Computed values

ZrSi<sub>2</sub> (zirconium disilicide) [Cmcm], ε = +2.25% along [100], all other strain components zero by MVS (remark: doubtful: the k-mesh, or the interpolation on it, may be too coarse) -> density of states N(E) averaged over approximately E<sub>F</sub> ± 0.2 eV 0.241 states/eV per atom